Computed values

Mg8TiHg7 in No. 139; r²SCAN; maximum local magnetic moment: 1.37 μB; μ0M: 0.00 T; abs((N_↑ − N_↓)/(N_↑ + N_↓)) at EF: 0.00 %; energetic preference for ferromagnetism over the lowest-lying alternative ordering: -28 meV per magnetic atom
KMn8O16 in No. 1; r²SCAN+U (remark: the magnetic order is undecided); maximum local magnetic moment: 3.18 μB; μ0M: 0.30 T; energetic preference for ferromagnetism over the lowest-lying alternative ordering: -12.3 meV per magnetic atom